According to PBEsol, CuInSbS4 [Imma, #74] has a volume of 20.8 Å³/atom.

At the MS1 level, a Sn_{Al} center (5-fold site) in BaAuAl6 [P4/mmm, #123] (1 in every 24 substituted) shows a density of states within about 0.4 eV of the Fermi level of 0.256 states/eV per atom.

According to r2SCAN, a Pt_{Pd} center in SrPd2GeP [I4mm, #107] (1 in every 10 substituted) has a density of states within about 0.4 eV of the Fermi level of 0.453 states/eV per atom.

According to LDA, the (11-20) surface of RbScS2 [R-3m, #166] (film 9.5 angstroms in thickness) has a theoretical smallest direct gap of 1.484 eV.